Task: estimate the strained cells' stresses (r²SCAN+rVV10) result for MgCd3Sb8 [C222, no. 21] (temperature: 300, bands: hse06, carriers: holes, doping: 19).
Answer: longitudinal modulus M passed to AMSET 56 GPa

Q: What does strained cells' stresses (r²SCAN+U) give for PbCu2O2 [C2/c] (temperature: 600, bands: hse06, carriers: electrons, doping: 19)?
A: The longitudinal modulus M passed to AMSET is 83 GPa.

Q: What does strained cells' stresses (r²SCAN+rVV10) give for Sr3LaBi3 [R3c] (temperature: 600, bands: hse06, carriers: electrons, doping: 19)?
A: The longitudinal modulus M passed to AMSET is 67 GPa.

Q: What does strained cells' stresses (r²SCAN) give for CuP2 [P21/c, no. 14] (temperature: 600, bands: hse06, carriers: holes, doping: 19)?
A: The longitudinal modulus M passed to AMSET is 178 GPa.